DFT results

With SevenNet-l3i5+D3(BJ) (machine-learned potential), we obtain for chalcopyrite MgSiAs2 in I-42d (+1.5% biaxial strain in the (001) plane) a lowest zone-centre optic mode frequency (negative when imaginary) of 69.94 cm-1.
With SevenNet-l3i5 (machine-learned potential), we obtain for Ti3Zn2NiInAl2 in Amm2 a lowest zone-centre optic mode frequency (negative when imaginary) of 103.6 cm-1.
With MACE-MPA-0 (machine-learned potential), we obtain for In3AlN3P in P3m1 a lowest zone-centre optic mode frequency (negative when imaginary) of 43.05 cm-1.
With PET-OMat-S (machine-learned potential), we obtain for Co4NiPtGa6 in I4/mmm (at 5 GPa) a lowest zone-centre optic mode frequency (negative when imaginary) of 55.06 cm-1.
With PBEsol, we obtain for CdHgZn2S4 in Cm (+1.5% uniaxial strain along [010]) a lowest zone-centre optic mode frequency (negative when imaginary) of 30.06 cm-1.
With HSE06, we obtain for BaSrBiVO6 in R3 (on the lattice of BaSrBiSbO6) a lowest zone-centre optic mode frequency (negative when imaginary) of 93.58 cm-1.
Calculations on Ag2CdGeSe3Te in Cm (-0.8% biaxial strain in the (010) plane) with PBEsol yield a lowest zone-centre optic mode frequency (negative when imaginary) of 22.88 cm-1.
With PBEsol, we obtain for SrPtO3 in Imma (+2% biaxial strain in the (100) plane) a lowest zone-centre optic mode frequency (negative when imaginary) of 87.62 cm-1.